{"compound": "CdMgZn4O6", "space_group": "Cm", "method": "LDA", "remark": "doubtful: it includes the strain energy of another functional's geometry", "enthalpy of formation [eV per atom]": -1.7}
{"compound": "TaS5", "space_group": "P21/m", "method": "r2SCAN", "remark": "doubtful: it includes the strain energy of another functional's geometry", "enthalpy of formation [eV per atom]": -0.6}